{"formula": "a Si vacancy near the interface of SiO2 on Si0.75Ge0.25(001) strained to Si", "case": "3.5 Å into the Si0.75Ge0.25 from interface 1, at a site bonded to 1 Ge + 3 Si", "xc": "HSE", "remark": "one site in one model; shallow levels aren't counted; a nearby site is lower; a lower state of another sort isn't counted; includes a wider rearrangement of the stack", "stable charge with the Fermi level at the VBM of Si0.75Ge0.25 [e]": 0.00, "stable charge with the Fermi level at the CBM of Si0.75Ge0.25 [e]": -2}